RbNaZn3O4 (Cm) by r2SCAN meta-GGA → mean distance from the Rb site to its 2 nearest neighbours 2.842 Å